Calculated properties

Ba2V3O9 (P21) | r²SCAN+U | largest site-resolved magnetic moment: 0.72 Bohr magnetons | magnetization: 0.00 T | lowest energy among non-FM spin configurations, referenced to FM: -2.4 meV per magnetic atom
InCs3O3 (P2_1/c, no. 14) | DFT-r2SCAN | average volume per atom: 25.3 Å3/atom
SnTi2CaO6 (Amm2, no. 38), (031) slab | DFT-r2SCAN | specific surface energy: 1.04 J/m²
H3PO4 (R3) | DFT-HSE06 | calculated minimum direct band gap: 8.49 eV
ilmenite-type SnMnO3 (R-3, no. 148) | DFT-r2SCAN | heat of formation: -1.87 eV per atom
ScNb2O6 (P21/c) | DFT-r2SCAN | calculated bandgap: 0.00 eV
Th3OsC3 (Cmcm) | DFT-r2SCAN | net magnetization: 0.00 μB/atom
Sn3ZnCa2 (P6_3/mmc, no. 194) | G0W0@HSE06 with spin-orbit coupling | classification margin from one-shot GW: 0.45 eV
Fe3B2 (P4/mbm, no. 127) | DFT-r2SCAN | calculated density: 7.11 g/cm3 | formation energy ΔE_cp relative to the most competing phases: -2 meV per atom | cohesive energy of the solid: 5.53 eV per atom | density of states at the Fermi level: 0.43 per eV per atom
InZnAsSe (R3m, no. 160), (11-20) slab | r²SCAN+rVV10 | specific surface energy: 0.57 J/m²
rutile GeO2 (P4_2/mnm, no. 136) | DD-r²SCANH with spin-orbit coupling | DD-r2SCANH minimum direct gap minus fundamental gap: 0.00 eV
MoHf2Si2 (P4/mbm, no. 127), (310) slab | DFT-r2SCAN | workfunction: 4.33 eV